DFT results

otherwise H-terminated 4H-SiC(000-1) with bilayer steps, reaction B(CH3)3(g) → B(CH3)2* + CH3* (dissociative adsorption) at two neighbouring atoms of a step's edge (bare Si and bare Si), 2.62 nm² slab cell / r2SCAN+rVV10 (remark: this method missed its lab check on barriers; a spin crossing wasn't calculated; a structure isn't fully relaxed; its electronic state is in doubt) / transition-state energy (relative to the separated reactants) -0.79 eV
amorphous SiO2 surface with an OH density of 4.1 nm⁻², tetrakis(dimethylamido)zirconium adsorbed on a full inhibitor layer of (dimethylamino)trimethylsilane (bound by SiMe3(NMe2) + H* → SiC3H9* + C2H7N; 2.8 per nm²), lateral cell area: 1.45 nm² / ωB97M-V//r2SCAN+rVV10 (remark: not checked against measurements; one patch of a glass that a learned potential made; the slab has a lower form) / molecular adsorption energy (negative if bound) -0.88 eV